Calculated properties

Formula & Symmetry & Method & Average nearest-neighbor distance around Fe (CN = 12) [Å] \\
\hline
monoclinic Ni3Pt5Fe2 & C2/m, #12 & PBEsol & 2.645 \\